First-principles data

According to HSE06, a symmetric TiN(001)/a-ZrO2/TiN(001) capacitor structure (remark: one small model of the interface) has a sheet density of Bader electrons gained by the electrode of -1.29 per nm².
According to r2SCAN, a Mo(110)/a-Al2O3/Mo(110) MIM stack with an additional O areal density of 6.2 nm⁻² (remark: one small model of the interface) has a sheet density of Bader electrons gained by the electrode of -7.59 per nm².